According to HSE06, Mo2RuNi in #65 has an average DOS within approximately ±0.2 eV of the Fermi level of 0.484 states/eV per atom, a mean magnitude of the group velocity on the Fermi surface of 6.117 10⁵ m/s and a relative total energy (P4/mmm phase taken as zero) of 63.79 meV per atom.

At the MS2 level, CaAgSiGe2 in #107 shows an average DOS within approximately ±0.2 eV of the Fermi level of 0.242 states/eV per atom.